Calculated properties

Compound  Space group  Case  Theory  Remark  Result
amorphous Ga-Zn-O with Ga:Zn = 2:1  -  O atom (bonded to 2 Ga; 3.54 Å from the defect) at an O vacancy holding two H (charge +2; as one H on metal and a hydroxyl; the missing O was bonded to 2 Ga and 1 Zn; nearest metals Ga at 1.8 Å, Ga at 1.9 Å, Zn at 3.2 Å, Ga at 3.4 Å and Ga at 3.5 Å)  r2SCAN  not checked against measurements; a learned potential made the glass; without the cell's charged background, about 0.2 eV higher per unit of positive charge; with the core hole its sign may differ  O 1s binding energy shift in the initial-state approximation, relative to the O mean in the pristine film -0.61 eV; initial-state O 1s core-level binding energy shift relative to the same atom in the defect-free structure 0.03 eV
cubic Y2O3  Ia-3, cubic  Zr_Y-H_i complex, charge 0, C1 symmetry, local vibrational mode: the 2nd highest of 3  RPBE at r2SCAN's lattice  -  harmonic wavenumber 1082 cm^-1
amorphous In-Ga-Zn oxide (In:Ga:Zn = 2:1:2)  -  O atom (bonded to 1 In and 2 Zn; 3.06 Å from the defect) at an O vacancy (charge +2; the missing O was bonded to 2 In and 1 Zn; nearest metals In at 2.3 Å, Zn at 2.6 Å, Zn at 2.8 Å, In at 2.9 Å and Zn at 3.2 Å)  HSE06 on r2SCAN geometries  such values missed their lab check; a learned potential made the glass  electric quadrupole coupling constant C_Q of the O-17 nucleus 5.45 MHz
gaseous Zr(OMe)4(NH3)  -  name: amminetetramethoxozirconium  binary-encounter-Bethe (BEB) theory on G0W0 levels//ωB97X-D3(BJ)  not checked against measurements  total electron-impact ionization cross section at 10 eV 0.136 Å²; total electron-impact ionization cross section at 12 eV 1.50 Å²; total electron-impact ionization cross section at 15 eV 4.02 Å²; total electron-impact ionization cross section at 20 eV 10.0 Å²; total electron-impact ionization cross section at 30 eV 18.7 Å²; total electron-impact ionization cross section at 50 eV 26.4 Å²
cubic Mo3Si  Pm-3n, cubic  Ni_Si, element-rich limits at μi = μi(pure element) or where a vacancy formation energy reaches zero, other compounds neglected  PBEsol on r2SCAN geometries  not checked against measurements  heat of solution of bulk nickel at the Mo-rich limit -0.22 eV; heat of solution of bulk nickel at the Si-rich limit 1.26 eV
non-crystalline In–Ga–Zn oxide with [In]:[Ga]:[Zn] = 2:3:1  -  Zn atom (bonded to 4 O; 3.79 Å from the defect) at an O vacancy holding two H (charge +2; as one H on metal and a hydroxyl; the missing O was bonded to 1 In and 2 Ga; nearest metals Ga at 1.9 Å, In at 2.1 Å, Ga at 2.5 Å, In at 3.1 Å and Ga at 3.5 Å)  r2SCAN  such values missed their lab check; a learned potential made the glass  ⁶⁷Zn quadrupole coupling constant (C_Q) 26.3 MHz; asymmetry ηQ of the quadrupole coupling tensor 0.38
Ni(iPr-amd)2* → Ni(CH3CH(CH2)NC(CH3)NCH(CH3)CH3)(iPr-amd)* + H* on Al/Ni-terminated NiAl(110) with 3.0 C2H5 per nm² preadsorbed  -  1.64 nm² cell, iPr-amd: N,N'-diisopropylacetamidinate  r2SCAN+rVV10//rev-vdW-DF2  the same calculation in rev-vdW-DF2 missed its lab check on clean surfaces' barriers; the surface itself rearranges  activation barrier relative to the adsorbed reactant 1.56 eV
monolayer of MoS2, then modified (S replaced by 2 O: 8.6 per nm²)  -  recoil ejection of MoO from the surface, kick along the outward normal to the group MoO as a whole with ligands that it shared with its neighbours, which has 3 Mo-S, 3 Mo-O and 1 O-Mo bonds to the surface and whose Mo lies 3.35 Å below the highest atom, 1.40 nm² cell at 0 K, one trajectory after a recoil of 11.96 eV, the departing fragment being the kicked atoms with any ligands that hung on them, less any that have broken away  r2SCAN molecular dynamics  -  fragment rise at 13.24 fs 0.58 Å; fragment rise at 24.29 fs 1.00 Å; fragment rise at 39.13 fs 1.53 Å; fragment rise at 55.26 fs 2.05 Å; fragment rise at 71.91 fs 2.51 Å; fragment rise at 95.89 fs 3.04 Å
non-crystalline In–Ga–Zn oxide with [In]:[Ga]:[Zn] = 1:1:4  -  O atom (bonded to 4 Zn; 3.46 Å from the defect) at interstitial H (charge -1; as H on metal; nearest metals Zn at 1.6 Å, Ga at 2.2 Å, Ga at 2.6 Å, Ga at 3.0 Å and Zn at 3.1 Å)  HSE06 on r2SCAN geometries  such values missed their lab check; a learned potential made the glass; usually not the lowest form at this charge; includes a lasting rearrangement of the glass  electric quadrupole coupling constant C_Q of the O-17 nucleus 1.41 MHz
clean Mo(110)  -  band of the symmetric Mo-N stretch of N bonded to two C and two Mo (mixed with the motion of the slab's own bonds; one mode per cell) at the reacting site before the step NMe2* + H* → HNMe2 (earlier: HNMe2 dissociates at a bond to H), computational cell 1.1 nm² in area  rev-vdW-DF2  -  mean internuclear distance r of the bonds taking part in the stretch 2.200 Å
adsorbed TaF5 on Al-terminated Al3Ta(110) carrying 17.2 pre-adsorbed H per nm²  -  slab area 1.4 × 10⁻¹⁴ cm² per cell  optB88-vdW//rev-vdW-DF2  the same calculation in rev-vdW-DF2 missed its lab check on clean surfaces; the surface itself rearranges; the search may have missed a lower arrangement of the layer; may include a further rebuilding of the surface  binding energy to the surface (negative if bound) -1.44 eV
clean (100) surface of MgO  -  Si atom (bonded to 2 H and 2 N, and to O of the surface) of intact adsorbed SiH2(NHtBu)2, adsorbate coverage of 0.71 per nm²  HSE06 ΔSCF on r2SCAN+rVV10 geometries  not checked against measurements  core-level Si 2p3/2 binding-energy shift (relative to Si bonded to 2 H and 2 N in gaseous SiH2(NHtBu)2) -0.78 eV
amorphous In-Ga-O with In:Ga = 1:1  -  O atom (bonded to 1 In and 2 Ga; 2.63 Å from the defect) at an O vacancy holding one H (charge +1; as H on metal; the missing O was bonded to 3 In and 1 Ga; nearest metals Ga at 1.9 Å, In at 2.3 Å, In at 2.6 Å, In at 2.7 Å and Ga at 3.6 Å)  r2SCAN  not checked against measurements; a learned potential made the glass; without the cell's charged background, about 0.2 eV higher per unit of positive charge; with the core hole its sign may differ  O 1s binding energy shift in the initial-state approximation, relative to the O mean in the pristine film 0.86 eV; initial-state O 1s core-level binding energy shift relative to the same atom in the defect-free structure 0.42 eV
near-interfacial oxygen vacancy in the Al2O3/GaN(0001) system  -  2.7 Å deep in a-Al2O3 on Ga-face GaN (0001), interface 1  HSE06  one site in one model; one charge is only metastable; includes a wider rearrangement of the stack; a nearby site is lower; a lower state of another sort isn't counted; a lower structure may be missing; this method missed its lab check  thermodynamic charge-state transition energy (+2/0) from the valence band top of GaN 3.45 eV
C interstitial near the interface of SiO2 on both c-plane faces of 4H-SiC (model no. 3)  -  interface 2 between 4H-SiC (C face, (000-1)) and amorphous SiO2, 5.0 Å into the SiO2, bonded to 1 O + 1 Si at charge +2, to 1 O + 2 Si at charge -2  HSE06  one site in one model; this method missed its lab check  Fermi-contact term A_iso for O-17, atom of highest spin density, q = +1 -31.1 MHz
N,N'-dimethylacetamidinate (Me-amd) dissociation Al(Me-amd)(C2H5)* → Al(C2H5)* + Me-amd* on Al/Ru-terminated RuAl(110)  -  Me-amd: N,N'-dimethylacetamidinate  rev-vdW-DF2  this method puts whole depositions too far uphill  energy of reaction with all species adsorbed separately -0.02 eV
polar orthorhombic (Pca21) HfO2 with Tm on 12.5% of the cation sites and compensating vacancies on 3.12% of the O sites  -  stress-free, one quasi-random Hf28Tm4O62 cell, lowest unconstrained path found for polarization reversal in 32 formula units  r2SCAN+rVV10  not checked against measurements  polarization reversal barrier 34.9 meV per formula unit
the transition state in the aqueous cleavage of the Ge-H bond of GeH2(SiH3)-H (a cluster model of SiGe) by F⁻ with NH4⁺  -  3 further explicit waters, etchant at 1 mol/L, its parts already together, direct path with no adduct; at this point: Ge-F forms, Ge-H breaks and H transfer  B3LYP-D4/C-PCM  -  germanium–hydrogen separation along the bond to the leaving group 1.976 Å; magnitude of the imaginary vibrational frequency 607 cm^-1; Ge-F distance (forming bond) 1.966 Å; angle between the incoming and leaving groups at the reaction center 178 °
hydroxylated (-111) face of monoclinic-phase HfO2 with singly coordinated OH at 2.3 nm⁻² and bridging OH at 2.3 nm⁻²  -  band of the bend of OH bonded to two Hf (mixed with the Si-O stretch of O bonded to Hf and Si; the higher in wavenumber of 2 such; one mode per cell) at the reacting site after the step O-H* + SiMe3Cl → O-SiMe3* + HCl, computational cell 1.3 nm² in area  rev-vdW-DF2  not checked against measurements; the product may have lower forms  absolute IR intensity A per cell (E-field perpendicular to the surface) 45 km/mol
bare (010)-oriented β-Ga2O3 surface  -  Si atom (in Cl2HSi; bonded to H and 2 Cl, and to O of the surface) of reacted SiHCl3 (split into Cl2HSi (on Ga and O) and Cl (on Ga)), adsorbate coverage of 0.73 per nm²  r2SCAN ΔSCF on r2SCAN+rVV10 geometries  not checked against measurements; the surface is metastable, as it has a lower form; other products may be lower  Si 2p3/2 binding energy shift vs. gaseous SiHCl3 (reference Si bonded to H and 3 Cl) -0.40 eV; ΔEB^IS(Si 2p3/2) with respect to Si bound to H and 3 Cl in gaseous SiHCl3 0.69 eV; silicon 2p3/2 shift, final-state (screening) part, relative to Si bonded to H and 3 Cl in gaseous SiHCl3 -1.09 eV
a-SiOₓ (x = 1.5, Si44O66 model)  -  reaction Si-O + NH3 → Si-NH2 + H-O of one molecule with one Si-O bond, one site chosen for a low TS energy: bond length 1.63 Å, Si under attack bound to 3 O and 1 Si, departing O bound to 2 Si, ∠Si–O–Si = 157°  PBE0-D3(BJ) on r2SCAN+rVV10 geometries  barely checked against measurements; the glass is a bond-switching model; probably about 0.2 eV too low, to judge by coupled cluster on molecules; the highest of 2 saddles; a higher saddle may lie on the way  barrier height ΔE‡ relative to the infinitely separated molecule and glass 0.86 eV; Ea (from the molecule's lowest state next to the bond) 1.22 eV
O dangling bond (backed by one Al and one H) with added H near the interface of amorphous Al2O3 on monolayer WSe2  -  at a depth of 0.8 Å in amorphous Al2O3 from interface 2  HSE06+D3(BJ)  one site in one model; a lower structure may be missing; not checked against measurements  ΔE_pass vs. H2 molecules, Fermi level at the monolayer WSe2 midgap (exothermic < 0) -1.05 eV
amorphous In-Zn-O with In:Zn = 1:3  -  O atom (bonded to 2 In and 2 Zn; to 2 In and 1 Zn without the defect; 3.79 Å from the defect) at an O vacancy with one H 3.7 Å away (charge -1; as H on metal; the missing O was bonded to 4 Zn; the metals nearest to the vacant site are Zn at 1.3 Å, Zn at 1.7 Å, Zn at 1.7 Å, Zn at 2.8 Å and In at 3.3 Å)  HSE06 on r2SCAN geometries  such values missed their lab check; a learned potential made the glass; it may ionize in a larger cell; metals trap two of the electrons, and in HSE06 such forms are almost never as stable as charge +1; includes a lasting rearrangement of the glass  electric quadrupole coupling constant C_Q of the O-17 nucleus 3.76 MHz
non-crystalline In–Ga–Zn oxide with [In]:[Ga]:[Zn] = 1:1:2  -  O atom (bonded to 2 In, 1 Ga and 1 Zn at 1.83 to 2.29 Å), quenched structure 8, no defects  LAK on r2SCAN geometries  such values missed their lab check; a learned potential made the glass  electric quadrupole coupling constant C_Q of the O-17 nucleus 2.33 MHz
Al  Fm-3m  adsorbed atomic Cl on the (111) surface, unreconstructed, with the B step (close-packed, with a triangular microfacet), on the vicinal (332) surface with terraces 13.1 Å wide, one Cl per 8.5 Å of step, with Cl in the terrace's middle, bonded to 2 Al of the terrace  r2SCAN+rVV10 on rescaled PBEsol geometries  not checked against measurements  relative energy ΔE with respect to the most favorable terrace site 0.15 eV
(0001) face of beta-Si3N4 carrying 6.0 NH2 sites and 6.0 NH sites per nm²  -  band of the Si-N stretch of NH2 bonded to Hf and Si (the higher in wavenumber of 2 such; 3 modes per cell) at the reacting site after the step N-H* + HfBr4 → N-HfBr3* + HBr, computational cell 1.5 nm² in area  rev-vdW-DF2  the product may have lower forms  mean internuclear distance r of the bonds taking part in the stretch 1.763 Å
fragmentation of surface-bound SiI3CH3 into surface-bound CH3 and SiI3 on the silicon-terminated (10-11) face of MoSi2 in its hexagonal form  -  -  harmonic transition-state theory on RPBE//rev-vdW-DF2  -  log10 of the reactive sticking coefficient at 300 °C -21.0
gas-phase dissociation Co(CO)(NO)(py)⁻ → Co(NO)(py)⁻ (rearranged) + CO  -  py: pyridine  ωB97M-V//ωB97X-D3(BJ)  not checked against measurements; spin-contaminated  dissociation energy D_0 1.35 eV
clean Cu(100)  -  S atom (bonded to 2 H, and to Cu of the surface) of intact adsorbed H2S, adsorbate coverage of 0.99 per nm²  RPBE ΔSCF on r2SCAN+rVV10 geometries  -  S 2p3/2 core-level binding energy relative to EF (calibrated against one experimental peak) 164.08 eV
w-AlN with 6.25% Si and 2.08% compensating vacancies on the cation sublattice  -  (0001) film with εxx = εyy = -1% in the film plane, one Al44Si3N48 SQS supercell, all dipoles reversed together via the layered hexagonal structure  r2SCAN+rVV10  this method missed its lab check; real films switch at far lower fields  intrinsic Ec from the steepest slope of the path (forward) 41.0 MV/cm; intrinsic coercive field for backward switching, from the steepest slope of the energy path 41.1 MV/cm
diffusion of the pair of substitutional Sb and a vacancy on Si sites along the Σ11 (113)[1-10] symmetric tilt grain boundary in fluorite NiSi2  -  -  PBEsol  not checked against measurements; may depend on the cell's width  segregation energy referenced to the identical defect in bulk NiSi2 (negative values favor segregation) -1.61 eV
zinc-blende SiGe  F-43m  interstitial vanadium (V, which isn't a vacancy), an ordered alloy, charge +2, spin 3/2, about Td symmetry, nucleus: Ge with 4 Si at 2.40 to 2.46 Å and 1 V at 2.82 Å, 2.82 Å from the atom with the most spin, mean of 6 alike  PBEsol on HSE06 geometries  the isotropic part lacks core polarization  isotropic ⁷³Ge hyperfine constant -0.01 MHz; ⁷³Ge anisotropic hf coupling A_aniso (A∥ = A_iso + 2A_aniso) -1.39 MHz